Simulation summary

SnGe [P63mc]; PBE; formation energy: 0.05 eV per atom
trigonal WSTe [P-3m1, trigonal]; LDA; wavenumber of the lowest-lying optical phonon at the Brillouin zone centre (negative if imaginary): 29.96 cm⁻¹
hexagonal Ca2AsBr [P-6m2, hexagonal]; PET-OMat-S (machine-learned potential); cell volume per atom: 33.6 Å3/atom
tetragonal HfNbC2 [P4/mmm, tetragonal]; PBE; cell volume per atom: 11.9 Å3/atom
In2GaBi3S9, 2D sheet; PBEsol (remark: doubtful); average nearest-neighbour interatomic distance: 2.601 Å
tetragonal Hf2ZrTiO8 [I-42m, tetragonal], -2% uniaxial strain along [110]; PET-OMAD-S (machine-learned potential); total energy per atom referenced to zero strain: -0.089 meV atom⁻¹; applied uniaxial stress (σ > 0 for tension): -0.326 GPa
4H-silicon carbide, +2.4% uniaxial strain along [1-100], other dimensions held; PBEsol; wavenumber of the lowest-lying optical phonon at the Brillouin zone centre (negative if imaginary): 186.2 cm⁻¹
orthorhombic BaFe2OS2 [Pmmn, orthorhombic]; PBEsol (remark: doubtful); spin polarization near the Fermi level: -46.82 %
orthorhombic WMo2N3 [Cmc21, orthorhombic], at 2.5 GPa; PBEsol; cell volume per atom: 9.8 Å3/atom
monoclinic Ba2ZnO3 [C2/c, monoclinic]; PBEsol; formation energy: -2.33 eV per atom
orthorhombic KYTi2O6 [Amm2, orthorhombic]; r2SCAN; cell volume per atom: 11.8 Å3/atom
rhombohedral Zn3GaAlO6 [R3m, rhombohedral]; SevenNet-0 (machine-learned potential); GH: 44.52 GPa; VRH Young's modulus: 122.1 GPa; C11: 215.7 GPa; C12: 150.8 GPa; C13: 102.6 GPa; C33: 274.8 GPa
Mn3Fe3GaBi [P-6m2], -3% uniaxial strain along [0001]; PBE; cell volume per atom: 13.4 Å3/atom
monoclinic Co3NiGe2Si2 [Pm, monoclinic]; PBEsol; cell volume per atom: 12.2 Å3/atom
monoclinic CdIn2SnSb4 [Cm, monoclinic]; PET-OMAD-S (machine-learned potential); cell volume per atom: 34.4 Å3/atom
tetragonal BaSrHf2O6 [P4/mmm, tetragonal], +1.6% uniaxial strain along [100]; AM05; cell volume per atom: 14.2 Å3/atom
MnPd2 [Pnma], -2% biaxial strain in the (001) plane; PBEsol; cell volume per atom: 13.9 Å3/atom
trigonal Cs2CuGaCl6 [P-3m1, trigonal]; LDA (remark: doubtful); mh* (harmonic average over directions): 6.668 m₀
rhombohedral Li2HCl [R-3m, rhombohedral], +3% uniaxial strain along [1-100], other dimensions held; PBEsol (remark: without LO-TO splitting); maximum zone-center phonon frequency (no LO-TO splitting): 730 cm⁻¹
In2GaAlO6 [R3]; PBE; formation energy: -1.92 eV per atom
rhombohedral GaAlAsSb [R3m, rhombohedral], -1% biaxial strain in the (0001) plane; PET-MAD-S 1.6+D3(BJ) (machine-learned potential) (remark: without LO-TO splitting); maximum zone-center phonon frequency (no LO-TO splitting): 338 cm⁻¹
orthorhombic PtCoGeSi [Pmn21, orthorhombic]; MACE-MPA-0 (machine-learned potential) (remark: without LO-TO splitting); maximum zone-center phonon frequency (no LO-TO splitting): 348 cm⁻¹
Mn3Fe9Co4 [Pmmm], +1.5% uniaxial strain along [001], other dimensions held; MEAM (force field); total energy per atom referenced to zero strain: 1.884 meV atom⁻¹; applied uniaxial stress (σ > 0 for tension): 3.370 GPa
cubic zirconium nitride fluoride (ZrNF) [F-43m, cubic]; PBEsol (remark: doubtful); C11: 438.6 GPa
cubic Cu2AgIn [F-43m, cubic], on the lattice of Li2AgIn; PET-OMat-S (machine-learned potential) (remark: without LO-TO splitting); maximum zone-center phonon frequency (no LO-TO splitting): 124 cm⁻¹
tetragonal SrPbTi2O6 [P4/mmm, tetragonal], +2.4% biaxial strain in the (001) plane; PET-OMAD-S (machine-learned potential); cell volume per atom: 12.3 Å3/atom
hexagonal HgSnSeTe [P-6m2, hexagonal]; r2SCAN+D3(BJ); cell volume per atom: 36.1 Å3/atom
monoclinic TaNb3S8 [P2/m, monoclinic]; SevenNet-l3i5 (machine-learned potential); GH: 32.50 GPa; VRH Young's modulus: 83.24 GPa
tetragonal PbTi2SnO6 [P4mm, tetragonal]; r2SCAN; density ρ: 6.463 g/cc; average nearest-neighbour interatomic distance: 1.969 Å; lattice parameter along the a axis: 5.414 Å; c lattice constant: 4.537 Å; ⟨d⟩ from the Sn site to its 4 NNs: 2.326 Å
tetragonal CsMgBi [P4/nmm, tetragonal]; PET-OMAD-S (machine-learned potential); wavenumber of the lowest-lying optical phonon at the Brillouin zone centre (negative if imaginary): 45.87 cm⁻¹
tetragonal Co4Fe2AlGe [P4/nmm, tetragonal]; PET-OMat-S (machine-learned potential); GH: 81.86 GPa; VRH Young's modulus: 214.5 GPa; C11: 327.2 GPa; C12: 80.18 GPa; C13: 158.3 GPa; C33: 248.2 GPa
orthorhombic CrTeO6 [Pmn21, orthorhombic]; rev-vdW-DF2; cell volume per atom: 11.4 Å3/atom